Computed values

Ti2Te3 in C2/m
functional: r²SCAN
Ti–Te nearest-neighbor distance: 2.76 Å

In2UBr6 in P21/c
functional: r2SCAN+U
U–Br nearest-neighbor distance: 2.78 Å
In–Br nearest-neighbor distance: 3.28 Å

tetragonal Cr-Ir-Cu-Ga compound CrIr<sub>4</sub>CuGa<sub>2</sub> in #123
functional: r²SCAN
Cr–Ir nearest-neighbor distance: 2.59 Å
Ir–Ga nearest-neighbor distance: 2.59 Å
Ir–Cu nearest-neighbor distance: 2.60 Å

BaFeN3 in C2/m
functional: r²SCAN
N–N nearest-neighbor distance: 1.17 Å
Fe–N nearest-neighbor distance: 1.75 Å
Ba–N nearest-neighbor distance: 2.75 Å